| Compound | Symmetry | Case | Theory | Result |
|---|---|---|---|---|
| CdZnO2 | P-4m2, no. 115 | uniaxial strain ε = +1.5% along [100] | DFT-PBEsol | average volume per atom 13.9 A^3/atom |
| CSi3O8 | Cmmm, no. 65 | - | PBE+D3(BJ) | calculated Eg 2.07 eV |